Simulation summary

Formula & Space group & System & Theory & Remark & Result \\
\hline
Ir2Ni & Pnma & - & r2SCAN meta-GGA & - & density of states within about 0.4 eV of the Fermi level 1.284 states/eV per atom \\
Ge3Si3C4 & Imm2 & gallium substitutional on germanium (site 1 of 3), 1 in 15 & DFT-LDA & - & density of states within about 0.4 eV of the Fermi level 0.113 states/eV per atom \\
Ca2LaN2 & R-3m & neutral lanthanum-on-calcium antisite defect, 35-atom cell & DFT-LDA & - & density of states within about 0.4 eV of the Fermi level 0.275 states/eV per atom \\
Hf3Te2 & I4/mmm & manganese substitutional on hafnium (10-fold site), 1 in 15 & MS0 & - & density of states within about 0.4 eV of the Fermi level 0.580 states/eV per atom; spin polarisation near the Fermi level -5.17 %; net spin moment of the cell 2.667 μB; largest spin moment on one atom 3.640 μB \\
Co2C & Pnnm & - & r2SCAN meta-GGA & - & density of states within about 0.4 eV of the Fermi level 0.989 states/eV per atom \\
Sc6Sn2Si & P31m & yttrium substitutional on scandium (12-fold site), 1 in 18 & r2SCAN meta-GGA & - & density of states within about 0.4 eV of the Fermi level 1.167 states/eV per atom \\
2H-NbSe2 & P63/mmc & Sb substituting for Se, 1 in 36 & rVV10 & doubtful: the cells may differ in a second way, such as a distortion that only some of them made, so their differences needn't come from the stated change & density of states within about 0.4 eV of the Fermi level 0.748 states/eV per atom \\
PtSi2 & Pnnm & - & GAM & doubtful: the k-mesh, or the interpolation on it, may be too coarse & density of states within about 0.4 eV of the Fermi level 0.302 states/eV per atom \\
Sr3Ru4Sn4 & I-42m & - & r2SCAN meta-GGA & - & density of states within about 0.4 eV of the Fermi level 0.651 states/eV per atom \\
Au6AgIn3 & P21/m & - & MS0 & - & density of states within about 0.4 eV of the Fermi level 0.294 states/eV per atom \\
Mo2Ir3Si4 & Imm2 & - & BEEF-vdW & - & density of states within about 0.4 eV of the Fermi level 0.518 states/eV per atom \\
ZrRu6P4 & P-6m2 & neutral ruthenium monovacancy (4-fold site), 33-atom cell & rev-vdW-DF2 & - & density of states within about 0.4 eV of the Fermi level 0.461 states/eV per atom \\